First-principles data

crystal; symmetry; system; theory; work function [eV]
tantalum niobium germanide Ta₂NbGe₆; C222; (001) facet, 6.8 Å slab; r²SCAN; 4.42
D019 Mg₀.₂₅Cd₀.₇₅(0001) surface; P6₃/mmc; 5.0 Å slab; LDA; 4.29
LaNi₂B₂C(100) surface; I4/mmm; 5.6 Å slab; PBEsol; 3.86
NiAl intermetallic; -; (110)-oriented film, approx. thickness 8 Å, Cu instead of the outermost Al; PBE; 4.77